Computed values

According to optB88-vdW//r2SCAN+rVV10, the reaction MoO2(acac)2 → MoO2(acac)* + acac* (MoO2(acac)2 = bis(acetylacetonato)dioxomolybdenum) on clean (100)-oriented TiN surface (A = 1.78 nm² per cell) (remark: r2SCAN+rVV10 missed its lab check on barriers; a higher saddle may lie on the way; the saddle may be that of another motion) has a transition-state energy relative to the separated reactants of -4.14 eV.
At the optB88-vdW//r2SCAN+rVV10 level, the reaction [C4H9S]* + AlH3(NMe3) → H* + [C4H9S]AlH2(NMe3) (AlH3(NMe3) = trihydrido(trimethylamine)aluminium) at a full inhibitor layer of butanethiol (bound by BuSH → C4H9S* + ½ H2; 6.1 per nm²), less one molecule per cell, on clean (111) facet of Cu (A = 1.48 nm² per cell) (remark: not checked against measurements) shows a reaction energy from the separated reactants to the adsorbed products of -0.91 eV and an overall energy change of reaction from isolated reactants to isolated products of 0.71 eV.
At the r2SCAN+rVV10 level, H2O adsorbed on a full inhibitor layer of butyltrihydroxysilane (bound by Si(nBu)(OH)3 → SiC4H11O3* + ½ H2; 5.4 per nm²) on clean (110) facet of W (A = 1.48 nm² per cell) (remark: this method missed its lab check on layers' densities and losses; includes a rearrangement of the surface) shows an adsorption energy for molecular (undissociated) adsorption, negative if favourable of -0.53 eV.
At the transition-state theory on optB88-vdW//r2SCAN+rVV10 level, the reaction O-[C5H10F3Si]* + Ru(EtCp)2 → O-Ru(EtCp)* + [C5H10F3Si]EtCp (Ru(EtCp)2 = bis(ethylcyclopentadienyl)ruthenium) at a full inhibitor layer of (dimethylamino)dimethyl(3,3,3-trifluoropropyl)silane (bound by SiMe2(C2H4CF3)(NMe2) + H* → SiC5H10F3* + C2H7N; 2.1 per nm²), less one molecule per cell, on amorphous SiO2 with 4.1 OH per nm² (1.45 nm² cell, gas at 10 Pa) (remark: not checked against measurements; a higher saddle may lie on the way; an unconfirmed saddle; one patch of a glass that a learned potential made; the slab has a lower form; with estimated vibrations) shows a log10 of the first-order rate constant for reaction of the adsorbed species, in s⁻¹, at 250 °C of -25.4.
At the optB88-vdW//r2SCAN+rVV10 level, (cyclopentadienyl)tris(dimethylamido)hafnium adsorbed on a full inhibitor layer of CF3COOH (bound by CF3COOH + OH* → C2O2F3* + H2O; 4.2 per nm²), less one molecule per cell, on amorphous HfO2 with 6.7 OH per nm² (1.19 nm² cell) (remark: not checked against measurements; one patch of a glass that a learned potential made) shows an adsorption energy for molecular (undissociated) adsorption, negative if favourable of -1.17 eV.
At the RPBE//r2SCAN+rVV10 level, an inhibitor layer of (dimethylamino)trimethylsilane (bound by SiMe3(NMe2) → SiC5H14N* + ½ H2) on clean (10-10) facet of Ru (A = 0.92 nm² per cell) (remark: r2SCAN+rVV10 missed its lab check on layers' densities and losses; its electronic state is in doubt) shows a θ_sat, until sites run out or further molecules gain over 1.3 eV less than the first of 2.2 molecules per nm².
According to r2SCAN+rVV10, (cyclopentadienyl)indium adsorbed on a full inhibitor layer of (dimethylamino)trimethylsilane (bound by SiMe3(NMe2) + H* → SiC3H9* + C2H7N; 2.7 per nm²) on a-Al2O3 slab with 7.2 surface OH per nm² (A = 1.11 nm² per cell) (remark: not checked against measurements; one patch of a glass that a learned potential made; the slab has a lower form) has an adsorption energy for molecular (undissociated) adsorption, negative if favourable of -0.59 eV.
According to rev-vdW-DF2//r2SCAN+rVV10, H2 adsorbed on amorphous Si3N4 with 4.3 NH2 and 4.3 NH per nm², carrying the product of CoCp(CO)2 → Co(C5H5)(CO)* + CO (A = 1.16 nm² per cell) (remark: not checked against measurements; one patch of a glass that a learned potential made; the precursor's own reaction is doubtful; the slab has a lower form) has an adsorption energy for molecular (undissociated) adsorption, negative if favourable of -0.10 eV.